Computed values

orthorhombic SnPb3S4 (Pmma)
functional: r²SCAN
mass density: 6.807 g/cc
average nearest-neighbor distance ⟨dNN⟩: 2.845 angstrom
cell length a: 5.937 angstrom
cell length b: 5.932 angstrom
c-axis lattice parameter: 12.03 angstrom

WNb2S2Te4 (P3m1)
functional: r2SCAN+D3(BJ)
mass density: 7.213 g/cc
average nearest-neighbor distance ⟨dNN⟩: 2.671 angstrom
cell length a: 3.449 angstrom
c-axis lattice parameter: 21.09 angstrom
mean distance between the niobium site and the 6 closest atoms: 2.768 angstrom

Zr3C2 (P4/mbm)
functional: r²SCAN
mass density: 7.254 g/cc
average nearest-neighbor distance ⟨dNN⟩: 2.171 angstrom
cell length a: 6.305 angstrom
c-axis lattice parameter: 3.429 angstrom
average distance from the C site to its first coordination shell: 1.634 angstrom

orthorhombic Hf3ZrN4 (Cmmm)
functional: GGA-PBEsol
mass density: 12.38 g/cc
average nearest-neighbor distance ⟨dNN⟩: 2.238 angstrom
cell length a: 6.374 angstrom
cell length b: 9.016 angstrom
c-axis lattice parameter: 3.186 angstrom
mean distance between the hafnium site and the 6 closest atoms: 2.244 angstrom

Ni3Ga (Fm-3m)
functional: r²SCAN
mass density: 9.204 g/cc
average nearest-neighbor distance ⟨dNN⟩: 2.433 angstrom
cell length a: 5.619 angstrom
mean distance between the nickel site and the 8 closest atoms: 2.433 angstrom

tetragonal Ni3SrO4 (P4/mmm)
functional: r²SCAN
mass density: 5.225 g/cc
average nearest-neighbor distance ⟨dNN⟩: 1.962 angstrom
cell length a: 5.374 angstrom
c-axis lattice parameter: 3.606 angstrom
mean distance between the nickel site and the 4 closest atoms: 1.883 angstrom

Nb3VCr2Co2 (Pmm2)
functional: r²SCAN
mass density: 8.343 g/cc
average nearest-neighbor distance ⟨dNN⟩: 2.551 angstrom

tetragonal AlCd3Pt4 (I4/mmm)
functional: r²SCAN
mass density: 14.52 g/cc
average nearest-neighbor distance ⟨dNN⟩: 2.765 angstrom
cell length a: 4.172 angstrom
c-axis lattice parameter: 15.04 angstrom
mean distance between the cadmium site and the 12 closest atoms: 2.875 angstrom

cubic Co2MgSi (Fm-3m)
functional: GGA-PBEsol
mass density: 6.304 g/cc
average nearest-neighbor distance ⟨dNN⟩: 2.442 angstrom
cell length a: 5.640 angstrom
mean distance between the magnesium site and the 8 closest atoms: 2.442 angstrom

MoGa (Pnma)
functional: r²SCAN
mass density: 9.036 g/cc
average nearest-neighbor distance ⟨dNN⟩: 2.567 angstrom
cell length a: 6.033 angstrom
cell length b: 3.990 angstrom
c-axis lattice parameter: 5.060 angstrom
shortest interatomic distance involving Mo: 2.567 angstrom

BaAs2Cl8 (C2/m)
functional: r2SCAN+D3(BJ)
mass density: 3.144 g/cc
average nearest-neighbor distance ⟨dNN⟩: 2.406 angstrom
cell length a: 12.36 angstrom
cell length b: 6.625 angstrom
lattice parameter β (conventional cell): 90.69 °
average distance from the Cl site to its first coordination shell: 2.356 angstrom

monoclinic GaNi2S3 (Cm), Imm2 site ordering
functional: r²SCAN
mass density: 4.627 g/cc
average nearest-neighbor distance ⟨dNN⟩: 2.199 angstrom